Simulation summary

We ran HSE06-D3(BJ)//r2SCAN+rVV10 with a ωB97M-V cluster correction on the reaction Br* + H* → HBr(g) (recombinative desorption) at the two atoms of the upper terrace's last dimer (Si-Br and Si-H) on stepped silicon (001)-(2×1) surface, rebonded SB edge structure, all other surface sites capped by H (4.73 nm² simulation cell) (remark: r2SCAN+rVV10 missed its lab check on barriers; a structure isn't fully relaxed; no saddle was found) and found that its forward reaction barrier, Ea,fwd is 3.13 eV. We ran HSE06-D3(BJ)//r2SCAN+rVV10 on the etch step (*N)2SiF2 + HF(g) + HF(g) → (*N)SiF3 + *NH + HF(g) (HF breaking the Si-N back bond, with a second HF as the proton's relay; once the site has reacted with 1 HF; the site also has a dative bond to *NH2) on (0001) surface of β-Si3N4 with 6.0 NH2 nm⁻² and 6.0 NH nm⁻² (in-plane supercell area: 1.50 nm2) (remark: r2SCAN+rVV10 missed its lab check on barriers; a barrierless path may exist; a higher saddle may lie on the way; a lower path may exist; the saddle covers only a later part of the step) and found that its E(TS) − E(adsorbed state) is 1.29 eV and its saddle-point energy relative to the separated reactants is -0.27 eV. When the reaction H* + H* → H2(g) (recombinative desorption) at two bonded surface atoms (Ga-H and N-H) on otherwise clean GaN(10-10), strained by +1.5% in its plane (1.35 nm² cell) is calculated with r2SCAN+rVV10 (remark: this method missed its lab check on barriers), the forward reaction barrier, Ea,fwd is 2.43 eV and the reverse barrier height with respect to the products in their adsorbed state is 0.68 eV. We ran rev-vdW-DF2//r2SCAN+rVV10 on the etch step (*O)2SiF2 + Cl2(g) → (*O)SiClF2 + *OCl (Cl2 breaking the Si-O back bond) on α-quartz SiO2(0001) with 9.7 F per nm² (1.44 nm² cell) (remark: r2SCAN+rVV10 missed its lab check on barriers; a lower path may exist) and found that its E(TS) − E(adsorbed state) is 2.50 eV, its saddle-point energy relative to the separated reactants is 2.34 eV, its activation energy of the reverse reaction is 0.46 eV and its highest overall barrier between any state and a later state on the energy profile is 2.50 eV. We ran r2SCAN+rVV10 on the etch step *Ga + *AsH + HCl(g) + H2O(g) → *Ga-Cl + *AsH-H + H2O(g) (HCl splitting its H-Cl bond over Ga and AsH, with H2O as the proton's relay) on As-dimer-terminated GaAs(100)-(2×2) with one H per dimer (in-plane supercell area: 1.28 nm2) (remark: not checked against measurements) and found that its E(TS) − E(adsorbed state) is 0.85 eV, its saddle-point energy relative to the separated reactants is 0.08 eV and its energy barrier of the back reaction from the adsorbed products is 1.13 eV. When the reaction O-H* + O-Ti(OiPr)3* → (O)2Ti(OiPr)2* + iPrOH (later ligand exchange; following O-H* + Ti(OiPr)4 → O-Ti(OiPr)3* + iPrOH; the grafted Ti is bonded to two O and one OH of the surface) on hydroxylated m-HfO2(001) with 7.6 bridging OH per nm² (computational cell spanning 1.06 nm^2) is calculated with RPBE//r2SCAN+rVV10 (remark: r2SCAN+rVV10 missed its lab check on barriers), the barrier height ΔE‡ is 0.93 eV and the reverse barrier, largest rise from a minimum to a saddle is 0.48 eV. We ran RPBE//r2SCAN+rVV10 on the reaction H2S → SH* + H* (dissociative adsorption) on unpassivated Ge(100) p(2×2) surface with buckled dimers (1.28 nm² simulation cell) (remark: r2SCAN+rVV10 missed its lab check on barriers) and found that its barrier height referenced to the adsorbed state is 0.24 eV, its ΔETS with reactants at infinite separation as reference is -0.02 eV and its activation energy of the reverse reaction is 0.82 eV. We ran r2SCAN+rVV10 on the ligand transfer O* + NbCl5 → O-NbCl4* + Cl*, which hands Cl to a top Ga atom (originally bonded to 3 O) on β-Ga2O3 (010), clean surface (in-plane supercell area: 1.37 nm2) (remark: not checked against measurements; a barrierless path may exist; a higher saddle may lie on the way; the surface is metastable, as it has a lower form) and found that its E(TS) − E(adsorbed state) is 0.00 eV and its saddle-point energy relative to the separated reactants is -3.64 eV.